Simulation summary

According to PET-MAD, by classical dynamics at 300 K, cubic ZrPtSn (No. 216) (temperature: 1600) has an αL(300 K) from MD with a universal MLIP of 8.7 ppm/°C. At the PET-OMat, by classical dynamics at 300 K level, orthorhombic U3Rh4Ge4 (No. 71) (temperature: 1600) shows an αL(300 K) from MD with a universal MLIP of 12.5 ppm/°C. According to PET-MAD, by classical dynamics at 300 K, orthorhombic WNiB2 (No. 62) (temperature: 1600) has an αL(300 K) from MD with a universal MLIP of 8.9 ppm/°C. According to PET-MAD, by classical dynamics at 300 K, Sr2Ca3Lu4O11 (C2/m) (temperature: 2400) has an αL(300 K) from MD with a universal MLIP of 12.7 ppm/°C. According to PET-MAD, by classical dynamics at 300 K, tetragonal Cs2BeTi3O8 (No. 115) (temperature: 1200) has an αL(300 K) from MD with a universal MLIP of 8.4 ppm/°C. According to PET-MAD, by classical dynamics at 300 K, monoclinic CaTiN2 (No. 13) (temperature: 800) has an αL(300 K) from MD with a universal MLIP of 11.6 ppm/°C. According to PET-OMat, by classical dynamics at 300 K, rhombohedral MnMo2O7 (No. 148) (temperature: 800) has an αL(300 K) from MD with a universal MLIP of 1.9 ppm/°C. According to PET-MAD, by classical dynamics at 300 K, scheelite LiYF4 (temperature: 1200) has an αL(300 K) from MD with a universal MLIP of 17.1 ppm/°C. At the PET-MAD, by classical dynamics at 300 K level, t-LaVO4 (temperature: 1200) shows an αL(300 K) from MD with a universal MLIP of 4.1 ppm/°C. At the PET-MAD, by classical dynamics at 300 K level, orthorhombic KMnO4 (No. 62) (temperature: 800) shows an αL(300 K) from MD with a universal MLIP of 53.9 ppm/°C. At the PET-OMat, by classical dynamics at 300 K level, trigonal Th2UO6 (No. 164) (temperature: 2400) shows an αL(300 K) from MD with a universal MLIP of 11.8 ppm/°C. At the PET-MAD, by classical dynamics at 300 K level, LaRhP (I41md) (temperature: 1200) shows an αL(300 K) from MD with a universal MLIP of 11.7 ppm/°C. According to PET-OMat, by classical dynamics at 300 K, TbLuCF2 (P3m1) (temperature: 1200) has an αL(300 K) from MD with a universal MLIP of 18.7 ppm/°C. At the PET-MAD, by classical dynamics at 300 K level, monoclinic Rb2TaSbO6 (No. 12) (temperature: 1200) shows an αL(300 K) from MD with a universal MLIP of 11.4 ppm/°C. At the PET-MAD, by classical dynamics at 300 K level, trigonal ZrTa3N2 (No. 157) (temperature: 2400) shows an αL(300 K) from MD with a universal MLIP of 6.6 ppm/°C. At the PET-OMat, by classical dynamics at 300 K level, MnRhPtZn (P4mm) (temperature: 1200) shows an αL(300 K) from MD with a universal MLIP of 12.8 ppm/°C. At the PET-MAD, by classical dynamics at 300 K level, tetragonal CsRbAl2Ti2O8 (No. 81) (temperature: 1200) shows an αL(300 K) from MD with a universal MLIP of 5.8 ppm/°C. According to PET-OMat, by classical dynamics at 300 K, monoclinic Mn2CrF6 (No. 4) (temperature: 800) has an αL(300 K) from MD with a universal MLIP of 12.0 ppm/°C. According to PET-MAD, by classical dynamics at 300 K, NaWMoO6 (P4mm) (temperature: 1200) has an αL(300 K) from MD with a universal MLIP of 12.0 ppm/°C. At the PET-MAD, by classical dynamics at 300 K level, tetragonal TiSi5O12 (No. 82) (temperature: 1200) shows an αL(300 K) from MD with a universal MLIP of -8.6 ppm/°C. According to PET-MAD, by classical dynamics at 300 K, tetragonal ThIr2Si2 (No. 139) (temperature: 1600) has an αL(300 K) from MD with a universal MLIP of 8.0 ppm/°C. At the PET-MAD, by classical dynamics at 300 K level, Ta3Ni2SiC (Fd-3m) (temperature: 1600) shows an αL(300 K) from MD with a universal MLIP of 8.2 ppm/°C. At the PET-MAD, by classical dynamics at 300 K level, orthorhombic Cs2ZnCl2F2 (No. 62) (temperature: 800) shows an αL(300 K) from MD with a universal MLIP of 43.1 ppm/°C. According to PET-MAD, by classical dynamics at 300 K, hexagonal Ti3Ni3GaSi2 (No. 189) (temperature: 1200) has an αL(300 K) from MD with a universal MLIP of 9.9 ppm/°C.